Simulation summary

With HSE06 hybrid DFT, we obtain for Ca₂BiO₆As in Cmc2₁ a net moment of 0.00 μB per atom.
With Boltzmann equation in r2SCAN, we obtain for InMg₂AgS₄ in Cm a share of the lattice thermal conductivity that is tunnelling between modes at 300 K by the Boltzmann equation in r2SCAN of 7.69 %, a ratio of the lattice thermal conductivity in r2SCAN at 300 K in the best direction to that in the worst of 2.23, a lattice thermal conductivity in r2SCAN at 300 K in the worst direction of 1.15 W/(m K), a mean width of the phonons, as a share of their frequency, in r2SCAN at 300 K of 3.1 % and a mean lattice thermal conductivity at 300 K by the Boltzmann equation in r2SCAN of 1.80 W/(m K).
With DD-r2SCANH with spin-orbit coupling, we obtain for Bi₆TeO₁₂ in R3̄ a calculated band gap of 3.77 eV.
With r2SCANh, we obtain for SnIn₂O₅ in Cmcm a volume of 14.0 Å³ per atom.